{"formula": "BaGeSe2", "sg": "Pmc21", "xc": "r2SCAN+rVV10 and r2SCAN", "remark": "signs depend on the cell's orientation", "piezoelectric strain coefficient d15 [pC/N]": -11.3, "piezoelectric strain coefficient d24 [pC/N]": -4.4, "piezoelectric strain coefficient d31 [pC/N]": -0.1, "piezoelectric strain coefficient d32 [pC/N]": -1.9, "piezoelectric strain coefficient d33 [pC/N]": -1.0}
{"formula": "CaCrTi(PO4)3", "sg": "R3c", "xc": "r2SCAN+U and HSE06", "remark": "signs depend on the cell's orientation", "piezoelectric strain coefficient d15 [pC/N]": -1.4, "piezoelectric strain coefficient d22 [pC/N]": 0.2, "piezoelectric strain coefficient d31 [pC/N]": -0.6, "piezoelectric strain coefficient d33 [pC/N]": 0.2}
{"formula": "Mg2FeSbO6", "sg": "R3", "xc": "r2SCAN+U and HSE06", "remark": "signs depend on the cell's orientation", "piezoelectric strain coefficient d11 [pC/N]": 0.0, "piezoelectric strain coefficient d14 [pC/N]": 0.5, "piezoelectric strain coefficient d15 [pC/N]": 4.5, "piezoelectric strain coefficient d22 [pC/N]": 1.5, "piezoelectric strain coefficient d31 [pC/N]": -0.8, "piezoelectric strain coefficient d33 [pC/N]": 2.2}
{"formula": "Na5Dy4Si4O16F", "sg": "I-4", "xc": "r2SCAN", "remark": "signs depend on the cell's orientation", "piezoelectric strain coefficient d14 [pC/N]": -1.1, "piezoelectric strain coefficient d15 [pC/N]": -0.2, "piezoelectric strain coefficient d31 [pC/N]": -3.1, "piezoelectric strain coefficient d36 [pC/N]": -3.6}
{"formula": "CuZn2WO6", "sg": "P1", "xc": "r2SCAN and HSE06", "remark": "signs depend on the cell's orientation", "piezoelectric strain coefficient d11 [pC/N]": 13.1, "piezoelectric strain coefficient d12 [pC/N]": -3.3, "piezoelectric strain coefficient d13 [pC/N]": -31.2, "piezoelectric strain coefficient d14 [pC/N]": -0.6, "piezoelectric strain coefficient d15 [pC/N]": 7.4, "piezoelectric strain coefficient d16 [pC/N]": 0.2}
{"formula": "Ba2VOF6", "sg": "Cc", "xc": "r2SCAN+U and HSE06", "remark": "signs depend on the cell's orientation", "piezoelectric strain coefficient d11 [pC/N]": 1.3, "piezoelectric strain coefficient d12 [pC/N]": 1.0, "piezoelectric strain coefficient d13 [pC/N]": -4.5, "piezoelectric strain coefficient d15 [pC/N]": 4.4, "piezoelectric strain coefficient d24 [pC/N]": -2.0, "piezoelectric strain coefficient d26 [pC/N]": -0.9}
{"formula": "SrTaAsO6", "sg": "P312", "xc": "r2SCAN", "remark": "signs depend on the cell's orientation", "piezoelectric strain coefficient d14 [pC/N]": -6.2, "piezoelectric strain coefficient d22 [pC/N]": 2.6}
{"formula": "TiAuGa", "sg": "F-43m", "xc": "r2SCAN", "remark": "signs depend on the cell's orientation", "piezoelectric strain coefficient d14 [pC/N]": 4.1}